Simulation summary

formula & system & method & remark & result \\
\hline
amorphous In-Zn oxide (In:Zn = 1:5) & Zn atom (bonded to 4 O at 1.93 to 2.00 Å), defect-free, quenched sample 5 & r²SCAN with semicore states & such values missed their lab check; a learned potential made the glass & ⁶⁷Zn quadrupole coupling C_Q (eQV_zz/h) -16.3 MHz \\
reaction Ru(tmm)(CO)3* + O* → Ru(CO)3* + CH2C(CH2)CH2O* on Ru(10-15) precovered with 8.9 O per nm² & 1.69 nm² cell, tmm: trimethylenemethane & harmonic transition-state theory on rev-vdW-DF2 & this method missed its lab check on clean surfaces' barriers; the layer rearranges into a higher form than its reference, and a lower one may exist; an adsorbed state may be short-lived; the layer rearranges into a lower form than its reference; the layer has a lower arrangement that the search missed; the barrier may be far too high, as the path may not begin at the reactant's lowest pose; the search may have missed a lower arrangement of the layer; the barrier may be too low, as DFT didn't follow the whole path; DFT didn't follow the whole path; may be too fast, as any rise to the separated fragments isn't counted & log10 k$_{fwd}$ (s⁻¹ per site, unit coverages) at 200 °C -9.2; log10 k$_{fwd}$ (s⁻¹ per site, unit coverages) at 300 °C -5.2; log10 k$_{fwd}$ (s⁻¹ per site, unit coverages) at 400 °C -2.4 \\
the aqueous equilibrium [Ce(C4H5O6)(H2O)6]³⁺ ⇌ [Ce(C4H4O6)(H2O)6]²⁺ + H⁺ & ligand, in any protonation state: L-tartrate & PBE0-D3(BJ)/SMD//B3LYP-D4 with 12 explicit outer waters & the same calculation in ωB97M-V/SMD missed its lab check; the method's mean absolute error on like measurements is 2.2 log units & pKa value at 25 °C -4.6 \\
amorphous InGaZnO4 of low density (4.75 g/cm³) & In atom (neighbours O at 2.07, 2.14 and 2.14 Å; nearest metal In at 3.11 Å; 2.99 Å from the defect) with the most spin in its sphere at an O vacancy holding one H (charge 0; as H on metal; the missing O was bonded to 2 In and 1 Ga; nearest metals Ga at 1.8 Å, In at 2.3 Å, Zn at 2.9 Å, In at 3.0 Å and Ga at 3.1 Å) & HSE06 on r²SCAN geometries & not checked against measurements; a learned potential made the glass; this method's Ga and In couplings were 30 to 70% too small in two measured radicals; the isotropic part lacks core polarization; this form is never the stable one in HSE06 & isotropic ¹¹⁵In HFCC 7561 MHz; weakest principal hyperfine coupling to the indium-115 nucleus 7467 MHz; intermediate-magnitude principal value of the ¹¹⁵In hyperfine tensor 7476 MHz; principal ¹¹⁵In hyperfine coupling constant of greatest magnitude 7740 MHz \\